DFT results

CaTe4Y3 (space group Pm-3m, cubic) was studied in r²SCAN+rVV10, where its net magnetic moment equals 0.00 μB per atom.

Within HSE06+D3, BiHf4N2 (space group R-3m, rhombohedral) (remark: the magnetic order is undecided) is found to have a net magnetic moment of 0.14 μB per atom.

O9Te4 (space group R-3, rhombohedral) was studied in HSE06+D3, where its net magnetic moment equals 0.00 μB per atom.

Within r²SCAN, Mg5Al6O14 (space group P-1) is found to have a net magnetic moment of 0.00 μB per atom.

Within r²SCAN+rVV10, K3S3SbSe (space group R3c, rhombohedral) is found to have a net magnetic moment of 0.00 μB per atom.

Within r²SCAN+rVV10, MoNb2Sb3Te4 (space group I-42m, tetragonal) is found to have a net magnetic moment of 0.00 μB per atom.

Within r²SCAN+D4, Ga4O3(AsO4)2 (space group P1) is found to have a net magnetic moment of 0.00 μB per atom.

BNa3Se3 (space group P6_3/m, hexagonal) was studied in HSE, where its net magnetic moment equals 0.00 μB per atom.

Within r²SCAN, Pt2MoO4 (space group P2/c) is found to have a net magnetic moment of 0.00 μB per atom.

Y3InN4 (space group I4/mmm) was studied in r²SCAN, where its net magnetic moment equals 0.00 μB per atom.

LaSbTeY (space group R3m, rhombohedral) was studied in r²SCAN+rVV10, where its net magnetic moment equals 0.00 μB per atom.

Ge3Mo2Zr3 (space group P6_3/mcm, hexagonal) was studied in r²SCAN, where its net magnetic moment equals 0.00 μB per atom.

ordered Cd0.5Zn0.5As2 (space group Pc, monoclinic) was studied in r²SCAN, where its net magnetic moment equals 0.00 μB per atom.

Within r²SCAN, HfTi3NbN5 (space group Cm) is found to have a net magnetic moment of 0.00 μB per atom.

PtGa (space group P6/mmm) was studied in r²SCAN, where its net magnetic moment equals 0.00 μB per atom.

Within r²SCAN+rVV10, KGeNbO5 (space group Pna21) is found to have a net magnetic moment of 0.00 μB per atom.